First-principles data

r²SCAN gives a Pd-for-Li substitution in ferroelectric LiTaO3 (remark: the spin is unsure) a local moment on the Pd atom (charge +1, in its PAW sphere) of 1.33 μB and a local moment on the Pd atom (charge 0, in its PAW sphere) of 0.78 μB.